Q: What does LC-ωPBE-D3(BJ)/SMD//B3LYP-D4 give for Si–H bond scission in SiH(OH)2-H by F⁻(aq) (microsolvated by 3 extra waters, 1 mol/L etchant, associative route) (remark: this method missed its lab check; the change with temperature is unreliable)?
A: The log10(k_Eyring/s⁻¹) per bond at 80 °C with 1 mol/L etchant is -1.5.

Q: What does ωB97M-V/C-PCM//B3LYP-D4 give for the wet-chemical step in which aqueous HF2⁻ breaks the Si-Cl bond on post-halogen-etch silicon (modeled as the cluster Si(SiH3)3-Cl) (microsolvated by 2 extra waters, 1 mol/L etchant, associative route) (remark: this method missed its lab check; the change with temperature is unreliable; rough, as its top isn't a saddle)?
A: The log10(k_Eyring/s⁻¹) per bond at 80 °C with 1 mol/L etchant is 8.9.

Q: What does ωB97M-V/SMD//B3LYP-D4 give for oxidation by aqueous peracetic acid (PAA) of the Ge–Ge bond in germanium modeled as a GeH2(GeH3)–GeH3 cluster (microsolvated by 3 additional waters, 1 mol/L etchant, concerted oxidation) (remark: this method missed its lab check; probably too high, as this functional overestimates saddles with a long O-O bond; ωB97M-V's barriers for Ge and SiGe are far above those from measured etch rates)?
A: The log10(k_Eyring/s⁻¹) per bond at 25 °C with 1 mol/L etchant is -12.9 and the log_10 of the per-bond second-order Eyring rate constant (M⁻¹ s⁻¹) at 25 °C in the dilute limit is -12.9.

Q: What does ωB97M-V/C-PCM//B3LYP-D4 give for Si–N bond cleavage in SiF3-N(CH3)SiH3 (a cluster model of SiCN) by OH⁻ in aqueous solution (microsolvated by 3 extra waters, 1 mol/L etchant, associative route) (remark: this method missed its lab check; the change with temperature is unreliable; ωB97M-V's Si-N barriers are far below those from measured etch rates)?
A: The log10(k_Eyring/s⁻¹) per bond at 80 °C with 1 mol/L etchant is 5.6.

Task: estimate the DLPNO-CCSD(T)/CBS//B3LYP-D4 plus ωB97M-V/SMD solvation result for the aqueous-phase scission of the Si-C linkage by F⁻ in the Si(OH)3-CH3 cluster representing a low-κ organosilicate dielectric (1 extra explicit H2O, 1 M etchant, associative mechanism) (remark: this method missed its lab check; the change with temperature is unreliable; B3LYP-D4 and ωB97M-V disagree, so the saddle may be misplaced; with so few waters the barrier may be far off).
Answer: log10(k_Eyring/s⁻¹) per bond at 80 °C with 1 mol/L etchant -7.0

Task: estimate the r2SCAN-D4/SMD//B3LYP-D4 result for the aqueous cleavage of the Si-O bond of Si(OH)3-OB(OH)2 (a cluster model of borosilicate glass) by H3PO4 with H3O⁺ (3 further explicit waters, etchant at 1 mol/L, its parts already together, associative path) (remark: this method missed its lab check; the change with temperature is unreliable).
Answer: log10 k (Eyring, per bond, k in s⁻¹, 80 °C, 1 M preassociated etchant) 2.3 and log10 k (Eyring, per bond, k in s⁻¹, 160 °C, 1 M preassociated etchant) 2.2

Task: estimate the r2SCAN-D4/SMD//B3LYP-D4 result for the aqueous cleavage of the Sn-O bond of Sn(OH)3-OSn(OH)3 (a cluster model of SnO2) by OH⁻ (4 further explicit waters, etchant at 1 mol/L, hydrolysis) (remark: this method missed its lab check; the change with temperature is unreliable; the metal has fewer neighbors than in many solids, so may react far more easily than its film; the metal may hold too few waters; ωB97M-V's barriers on metals are below measured ones; forms with a further bridge, which can be much lower, were left out).
Answer: log10(k_Eyring/s⁻¹) per bond at 80 °C with 1 mol/L etchant 5.9

Q: What does ωB97M-V/C-PCM//B3LYP-D4 give for the aqueous oxidation of the Si-Ge bond of Si(OH)F2-GeH3 (a cluster model of SiGe) by H2O2 (3 further explicit waters, etchant at 1 mol/L, multistep oxidation) (remark: this method missed its lab check; the change with temperature is unreliable; ωB97M-V's barriers for Ge and SiGe are far above those from measured etch rates)?
A: The log10(k_Eyring/s⁻¹) per bond at 80 °C with 1 mol/L etchant is 0.0.